Calculated properties

H<sub>3</sub>LiSe<sub>2</sub> (C2/m, #12) / r2SCAN+rVV10 / density of states effective mass for electrons: 0.45 m0 / effective conduction band density of states (300 K): 7.6e+18 cm^-3 / spacing of the two lowest CBs: 0.31 eV / m<sub>h</sub>*: 1.3 m0 / hole density-of-states effective mass: 5.9 m0 / N<sub>v</sub> at 300 K: 3.6e+20 cm^-3
Cu<sub>2</sub>S<sub>2</sub>TeZr (C2/m, #12) / r2SCAN meta-GGA / density of states effective mass for electrons: 0.90 m0 / effective conduction band density of states (300 K): 2.2e+19 cm^-3 / spacing of the two lowest CBs: 0.44 eV / m<sub>h</sub>*: 0.28 m0 / hole density-of-states effective mass: 0.59 m0 / N<sub>v</sub> at 300 K: 1.2e+19 cm^-3
Ga<sub>3</sub>O<sub>7</sub>SrY (Cmm2, #35) / r2SCAN meta-GGA / density of states effective mass for electrons: 0.40 m0 / effective conduction band density of states (300 K): 6.3e+18 cm^-3 / spacing of the two lowest CBs: 1.74 eV / m<sub>h</sub>*: 4.3 m0 / hole density-of-states effective mass: 6.4 m0 / N<sub>v</sub> at 300 K: 4.1e+20 cm^-3
BaBiFTe<sub>2</sub> (P4/nmm, #129) / r2SCAN+rVV10 / density of states effective mass for electrons: 2.6 m0 / effective conduction band density of states (300 K): 1.1e+20 cm^-3 / spacing of the two lowest CBs: 0.00 eV / m<sub>h</sub>*: 1.7 m0 / hole density-of-states effective mass: 4.2 m0 / N<sub>v</sub> at 300 K: 2.2e+20 cm^-3
O<sub>8</sub>SnV<sub>3</sub> (Cm, #8) / r2SCAN+U / density of states effective mass for electrons: 5.2 m0 / effective conduction band density of states (300 K): 3e+20 cm^-3 / energy offset of the next same-spin conduction band: 0.35 eV / energy separation to the opposite-spin conduction band minimum: 1.21 eV / m<sub>h</sub>*: 13 m0 / hole density-of-states effective mass: 10 m0
Mo<sub>2</sub>NaO<sub>8</sub>Tl<sub>3</sub> (P-3m1, #164) / r2SCAN meta-GGA / density of states effective mass for electrons: 3.3 m0 / effective conduction band density of states (300 K): 1.5e+20 cm^-3 / spacing of the two lowest CBs: 0.00 eV / m<sub>h</sub>*: 1.1 m0 / hole density-of-states effective mass: 1.2 m0 / N<sub>v</sub> at 300 K: 3.1e+19 cm^-3
F<sub>6</sub>SrZn (P-1, #2) / r2SCAN meta-GGA / density of states effective mass for electrons: 3.0 m0 / effective conduction band density of states (300 K): 1.3e+20 cm^-3 / energy offset of the next same-spin conduction band: 0.07 eV / m<sub>h</sub>*: 3.0 m0 / hole density-of-states effective mass: 3.1 m0 / N<sub>v</sub> at 300 K: 1.4e+20 cm^-3
Br<sub>4</sub>Cs<sub>2</sub>I<sub>2</sub>U (I4/mmm, #139) / r2SCAN+U / density of states effective mass for electrons: 18 m0 / effective conduction band density of states (300 K): 1.9e+21 cm^-3 / energy offset of the next same-spin conduction band: 0.30 eV / energy separation to the opposite-spin conduction band minimum: 1.00 eV / m<sub>h</sub>*: 11 m0 / hole density-of-states effective mass: 8.7 m0
F<sub>3</sub>MgTl (Pm-3m, #221) / r2SCAN meta-GGA / density of states effective mass for electrons: 1.0 m0 / effective conduction band density of states (300 K): 2.6e+19 cm^-3 / spacing of the two lowest CBs: 3.71 eV / m<sub>h</sub>*: 1.7 m0 / hole density-of-states effective mass: 8.1 m0 / N<sub>v</sub> at 300 K: 5.8e+20 cm^-3
Rb2Ni2PdS4 (Fmmm) / r2SCAN meta-GGA / density of states effective mass for electrons: 3.8 m0 / effective conduction band density of states (300 K): 1.8e+20 cm^-3 / spacing of the two lowest CBs: 0.26 eV / m<sub>h</sub>*: 4.2 m0 / hole density-of-states effective mass: 7.0 m0 / N<sub>v</sub> at 300 K: 4.7e+20 cm^-3
Ce4CmO10 (I4/mmm) / r2SCAN meta-GGA / density of states effective mass for electrons: 4.1 m0 / effective conduction band density of states (300 K): 2.1e+20 cm^-3 / energy offset of the next same-spin conduction band: 1.36 eV / m<sub>h</sub>*: 1.8 m0 / hole density-of-states effective mass: 4.0 m0 / N<sub>v</sub> at 300 K: 2e+20 cm^-3
Ca2UMoO6 (R3) / r2SCAN+U / density of states effective mass for electrons: 6.6 m0 / effective conduction band density of states (300 K): 4.2e+20 cm^-3 / energy offset of the next same-spin conduction band: 0.03 eV / energy separation to the opposite-spin conduction band minimum: 0.21 eV / m<sub>h</sub>*: 3.7 m0 / hole density-of-states effective mass: 7.6 m0